crystal & symmetry & theory & result \\
\hline
Tl$_2$Ga$_2$Sb$_2$O$_7$ & P$\bar{3}$m1, No. 164 & r2SCAN & E$_{form}$ -1.52 eV/atom \\
Sr3BC2H & P4/mmm & HSE06 & crystal density 3.83 g cm⁻³; formation energy ΔE$_{cp}$ relative to the most competing phases 259 meV/atom \\
ZrN & Pm-3m & r2SCAN & highest magnetic moment on any atom 0.14 μB; spontaneous magnetization 0.13 T; magnitude of the spin polarisation P at the Fermi energy 19 %; energy gain of the FM state over the most stable alternative spin configuration 5 meV per magnetic atom \\
Hf$_2$SiO$_6$ & P312, No. 149 & r2SCAN & ε$_∞$ 4.20; wavenumber of the lowest optical phonon at the Γ point 105 cm-1; highest zone-centre vibrational frequency including the LO shift 809 cm-1; average frequency ω$_{avg}$ of the polar lattice vibrations 222 cm-1 \\